Calculated properties

According to r2SCAN, Sc2ZrCo [No. 123] has a Sc 3d partial density of states at the Fermi level per eV per Sc atom of 0.44, a Zr 4d partial density of states at the Fermi level per eV per Zr atom of 0.98 and a Co 3d partial density of states at the Fermi level per eV per Co atom of 0.19.

According to r2SCAN, Ti6PtSb2 [P-62m] has a Ti 3d partial density of states at the Fermi level per eV per Ti atom of 1.03, a Pt 5d partial density of states at the Fermi level per eV per Pt atom of 0.17, a Sb 5s partial density of states at the Fermi level per eV per Sb atom of 0.004 and a Sb 5p partial density of states at the Fermi level per eV per Sb atom of 0.044.

At the r2SCAN level, LaRh6SiAs3 [No. 187] shows a La 5d partial density of states at the Fermi level per eV per La atom of 0.30, a La 4f partial density of states at the Fermi level per eV per La atom of 0.054, a Rh 4d partial density of states at the Fermi level per eV per Rh atom of 0.60, a Si 3p partial density of states at the Fermi level per eV per Si atom of 0.17, an As 4s partial density of states at the Fermi level per eV per As atom of 0.035 and an As 4p partial density of states at the Fermi level per eV per As atom of 0.27.

At the r2SCAN level, CaNi2P4 [No. 139] shows a Ca 3d partial density of states at the Fermi level per eV per Ca atom of 0.083, a Ni 3d partial density of states at the Fermi level per eV per Ni atom of 0.41 and a P 3p partial density of states at the Fermi level per eV per P atom of 0.17.

According to r2SCAN+U, EuCr(PO4)2 [No. 15] has a Eu 5d partial density of states at the Fermi level per eV per Eu atom of 0.025, a Eu 4f partial density of states at the Fermi level per eV per Eu atom of 3.72, a Cr 3d partial density of states at the Fermi level per eV per Cr atom of 0.52, a P 3p partial density of states at the Fermi level per eV per P atom of 0.006 and an O 2p partial density of states at the Fermi level per eV per O atom of 0.11.

At the r2SCAN level, Sc5Mg24 [No. 217] shows a Sc 3d partial density of states at the Fermi level per eV per Sc atom of 1.76.

According to r2SCAN, La4PdC [No. 15] has a La 5d partial density of states at the Fermi level per eV per La atom of 0.95, a La 4f partial density of states at the Fermi level per eV per La atom of 0.090, a Pd 4d partial density of states at the Fermi level per eV per Pd atom of 0.12 and a C 2p partial density of states at the Fermi level per eV per C atom of 0.20.

At the r2SCAN level, Sc4HfAl2 [No. 166] shows a Sc 3d partial density of states at the Fermi level per eV per Sc atom of 1.07, a Hf 5d partial density of states at the Fermi level per eV per Hf atom of 0.95 and an Al 3p partial density of states at the Fermi level per eV per Al atom of 0.21.